DFT results

CdZn2S2Se (space group P3m1, No. 156), -2.4% biaxial strain in the (0001) plane
functional: GGA-PBEsol
strain perpendicular to the (0001) plane: 1.660 %